DFT results

We ran harmonic transition-state theory on optB88-vdW//rev-vdW-DF2 on the elementary step cyclo[CH$_{2}$CH$_{2}$CH$_{2}$CHCH]* → cyclo[CH$_{2}$CH$_{2}$CHCHCH]* + H* on the Ru(10$\bar{1}$5) surface (remark: the same calculation in rev-vdW-DF2 missed its lab check on barriers) and found that its log10 of the rate constant of the forward reaction in s⁻¹ at 200 °C is 12.1, its log10 of the rate constant of the forward reaction in s⁻¹ at 300 °C is 12.4, its log10 of the rate constant of the forward reaction in s⁻¹ at 400 °C is 12.5, its 300 °C reverse rate constant per site at unit coverages, log10(k/s⁻¹) is 6.9 and its log10 of the reaction probability per incident gas molecule at 300 °C is 0.0. When decomposition of adsorbed CH$_{3}$C(C)CH to adsorbed CH$_{3}$CC and adsorbed CH on the Mo(110) surface is calculated with harmonic transition-state theory on rev-vdW-DF2 (remark: this method missed its lab check on barriers), the log10 of the rate constant of the forward reaction in s⁻¹ at 200 °C is 7.7, the log10 of the rate constant of the forward reaction in s⁻¹ at 300 °C is 8.6, the log10 of the rate constant of the forward reaction in s⁻¹ at 400 °C is 9.2 and the 300 °C reverse rate constant per site at unit coverages, log10(k/s⁻¹) is 0.9.